[r2SCAN-D4//ωB97X-D3(BJ)] gas-phase dissociative ionization e⁻ + AlCl2(OiPr) → AlCl2 + OiPr⁺ (rearranged) + 2 e⁻ (remark: not checked against measurements): thermochemical onset at 0 K = 10.31 eV
[HSE06 on r2SCAN geometries] a-InGaZnO4 (cooling rate 270 K/ps), In atom (neighbours O at 2.10, 2.11, 2.12, 2.12 and 2.29 Å; nearest metal Ga at 3.33 Å; 2.24 Å from the defect) at an O vacancy (charge +2; the missing O was bonded to 3 In and 1 Ga; nearest metals In at 2.0 Å, In at 2.2 Å, Ga at 2.8 Å, In at 2.8 Å and In at 3.5 Å) (remark: such values missed their lab check, which had only other elements; a learned potential made the glass; the structure isn't a minimum in HSE06; includes a lasting rearrangement of the glass): ¹¹⁵In nuclear quadrupole coupling constant (C_Q) = 183 MHz, asymmetry η_Q of the quadrupole coupling tensor = 0.86
[HSE06] HfSiO4 (space group I41/amd), Al on Si's site, charge 0, spin 1/2, about Cs symmetry, nucleus: Al with 4 O at 1.70 to 1.82 Å, part of the defect, 1.82 Å from the atom with the most spin (remark: a lower, rearranged state exists): N↑ − N↓ in the atom's Voronoi cell = -0.006 electrons, PAW-sphere s spin population of the atom = -0.003 electrons, spin-up minus spin-down p occupation in the atom's PAW sphere = -0.006 electrons
[harmonic transition-state theory on RPBE//rev-vdW-DF2] Ta(HCl)(NH2)* → Ta(NH2)* + HCl* on the N-terminated ε-TaN(10-11) surface (remark: freeing the products takes more than this barrier; the barrier may be far too high, as the path may not begin at the reactant's lowest pose; a reactant or product has no intact minimum; further bonds break past the saddle): 200 °C forward rate constant, log10(k/s⁻¹) = 8.5, 300 °C forward rate constant, log10(k/s⁻¹) = 9.1, 400 °C forward rate constant, log10(k/s⁻¹) = 9.5
[harmonic transition-state theory on r2SCAN+rVV10//rev-vdW-DF2] CF2O* → CF2* + O* on Rh(111) (remark: the same calculation in rev-vdW-DF2 missed its lab check on barriers; the slab's lower magnetic state isn't used): 200 °C forward rate constant, log10(k/s⁻¹) = 2.3, 300 °C forward rate constant, log10(k/s⁻¹) = 4.2, 400 °C forward rate constant, log10(k/s⁻¹) = 5.5, log10 of the reverse rate coefficient in s⁻¹ per surface site at 300 °C, for unit coverages of the reacting species = 3.0, base-10 logarithm of the reactive sticking coefficient at 300 °C = -5.5
[r²SCAN] cubic strontium titanium oxide, Cu substituting for Ti (Cu_Ti): closest copper–oxygen distance, charge state -1 = 1.98 Å, magnitude of the Cu displacement from its lattice site for defect charge -1 = 0.00 Å, closest copper–oxygen distance, charge state -3 = 2.01 Å, magnitude of the Cu displacement from its lattice site for defect charge -3 = 0.08 Å
[r2SCAN+rVV10] monoclinic ZrO2(-111), hydroxylated (4.5 bridging OH per nm²), reaction O-H* + Hf(NMe2)4 → O-Hf(NMe2)3* + HNMe2 (Hf(NMe2)4 = tetrakis(dimethylamido)hafnium), slab cell with a surface area of 1.33 nm²: d_TS(H–N) of the bond formed in the reaction = 1.43 Å, d_TS(Hf–O) of the bond formed in the reaction = 2.25 Å, O–H separation at the saddle point for the bond that breaks = 1.11 Å, Hf–N separation at the saddle point for the bond that breaks = 2.26 Å, lower limit of the transition-state imaginary frequency = 560 1/cm, zero-point energy correction to the transition-state energy relative to the separated reactants = 0.12 eV
[ωB97M-V//ωB97X-D3(BJ)] gaseous BBr2, name: boron dibromide: IE_ad = 7.01 eV
[HISS] (110) silicon with a SiO2 overlayer, Si dangling bond (backed by three Si, a centre of the Pb family) near the interface, 0.9 Å into the Si from interface 1, total charge 0, reaction: Si• + H2 → Si-H + H (remark: one path at one site in one model; the released atom ends up bonded, not free; the same calculation in HSE06 missed its lab check): formation energy of the initial state from the neutral dangling bond and gas-phase H2 = 0.28 eV, transition-state energy relative to the isolated neutral dangling bond and gas-phase H2 = 1.21 eV, final-state energy, E_FS, with the bare neutral dangling bond and H2 in the gas phase as the energy zero = 0.39 eV, reaction energy at infinite separation of reactants and products = 1.03 eV
[r2SCAN-D4//ωB97X-D3(BJ)] TiBr4 + CH3CH(CH3)OH → Ti(CH3CH(CH3)O)Br3 + HBr (protonolysis, gas phase) (remark: the same calculation in ωB97M-V missed its lab check on transition metals' reaction enthalpies): reaction enthalpy ΔH_r (298 K) = -25.1 kJ/mol
[harmonic transition-state theory on optB88-vdW//rev-vdW-DF2] the reaction SiF3CH3* → SiF2CH3* + F* on Si-terminated NiSi2(111) (remark: the same calculation in rev-vdW-DF2 missed its lab check on barriers): 200 °C forward rate constant, log10(k/s⁻¹) = -0.2, 300 °C forward rate constant, log10(k/s⁻¹) = 2.0, 400 °C forward rate constant, log10(k/s⁻¹) = 3.5, log10 of the reverse rate coefficient in s⁻¹ per surface site at 300 °C, for unit coverages of the reacting species = -1.3, base-10 logarithm of the reactive sticking coefficient at 300 °C = -10.7
[HSE06] zinc blende GeSi (space group #216), Si self-interstitial (Si_i), an ordered alloy, charge +1, spin 1/2, about C1 symmetry, nucleus: Si with 4 Ge at 2.38 to 2.40 Å, 3.47 Å from the atom with the most spin (remark: this charge is never the stable one; sensitive to the k-mesh; the isotropic part lacks core polarization): smallest-magnitude principal value of the ²⁹Si hyperfine tensor = -17.5 MHz, intermediate-magnitude principal value of the ²⁹Si hyperfine tensor = -18.9 MHz, largest-magnitude principal component of A(²⁹Si) = -20.6 MHz